gold (Fm-3m), Au-site Te at the energy barrier top for 1/6[11-2] shear on (111)
functional: RPBE on r2SCAN geometries
remark: not checked against measurements
E_seg at the site nearest the fault plane, negative for binding: -0.131 eV

W_Co in CoSi(100) (Co/Si-terminated, site depth 0.9 Å)
functional: r2SCAN+rVV10 on rescaled rev-vdW-DF2 geometries
remark: the same calculation in rev-vdW-DF2 missed its lab check on pure metals; the slab may have a lower magnetic state
segregation energy relative to the equivalent site 4.3 Å below the surface (negative if this site is favored): -1.08 eV

rhodium (Fm-3m), substitutional Sn solute on the Rh site at a coherent (111) twin boundary
functional: PBEsol on r2SCAN geometries
remark: not checked against measurements
E_seg at the site nearest the fault plane, negative for binding: -0.049 eV
minimum segregation energy among sites near the fault, negative if attractive: -0.049 eV

ruthenium (P6_3/mmc), substitutional Pt solute on the Ru site at the (0001) growth fault (I1)
functional: RPBE on r2SCAN geometries
remark: not checked against measurements; the reference site may not be converged
E_seg at the site nearest the fault plane, negative for binding: -0.239 eV

gallium phosphide (F-43m), He in an interstitial site at the intrinsic (111) stacking fault, charge 0
functional: r2SCAN (VASP)
remark: not checked against measurements
segregation energy at the lowest-energy site in the fault (negative = bound): -0.225 eV

tungsten (Im-3m), substitutional In solute on the W site at a coherent (112) twin boundary
functional: RPBE on r2SCAN geometries
remark: not checked against measurements
E_seg at the site nearest the fault plane, negative for binding: -0.149 eV
minimum segregation energy among sites near the fault, negative if attractive: -0.332 eV

platinum (Fm-3m), substitutional Te solute on the Pt site at a coherent (111) twin boundary
functional: RPBE on r2SCAN geometries
remark: not checked against measurements
E_seg at the site nearest the fault plane, negative for binding: -0.140 eV

molybdenum (Im-3m), substitutional Zn solute on the Mo site at a coherent (112) twin boundary
functional: r²SCAN
remark: not checked against measurements
E_seg at the site nearest the fault plane, negative for binding: 0.000 eV
minimum segregation energy among sites near the fault, negative if attractive: -0.201 eV

aluminum nitride (P6_3mc), Ga_Al at the (0001) I2 stacking fault, charge 0
functional: r²SCAN
remark: not checked against measurements
E_seg at the site nearest the fault plane, negative for binding: -0.079 eV
change in fault energy per 1% of sites, estimated for a dilute random solid solution: -2.2 mJ/m²

zinc oxide (P6_3mc), substitutional Cu on the Zn site at the (11-20) prismatic stacking fault, with a shift of 1/2[1-101], charge -1
functional: r²SCAN
remark: not checked against measurements; the charge may not stay on the guest
E_seg at the site nearest the fault plane, negative for binding: -0.358 eV

GaAs (F-43m), Y on Ga's site at the extrinsic stacking fault on (111), charge 0
functional: HSE06 on r2SCAN geometries (VASP)
remark: not checked against measurements
E_seg at the site nearest the fault plane, negative for binding: -0.115 eV

Cu (Fm-3m), Ir on Cu's site at the top of the slip by 1/6[11-2] on (111)
functional: RPBE on r2SCAN geometries
remark: not checked against measurements
E_seg at the site nearest the fault plane, negative for binding: 0.023 eV
minimum segregation energy among sites near the fault, negative if attractive: -0.007 eV